Simulation summary

Within HSE, the neutral N vacancy (VN) (next to 1 Al) in In4Al2N5As in #8 (36 atoms per supercell, pure elements as reference) (remark: doubtful: it includes the strain energy of another functional's geometry) is found to have a defect formation energy of 2.41 eV.